crystal & method & remark & shortest distance to an Cu atom at the most stable adsorption site [Å] & height h at the preferred adsorption site, above the top atom of the clean surface [Å] & Bader charge at the most stable site [e] & adatom spin moment magnitude (Hirshfeld) at the preferred adsorption site [μB] \\
\hline
isolated Cu adatom on 2 ML of pseudomorphic Cu on Pt(111) & DFT (PBEsol) & it's partly embedded in the top layer; the added element's arrangement is assumed & 2.29 & 0.82 & -0.05 & 0.00 \\
isolated Zr adatom on Cu(110) & r2SCAN+rVV10 & the adatom is metastable, as it's lower once it enters or rearranges the surface & 2.55 & 1.32 & 1.20 & 0.83 \\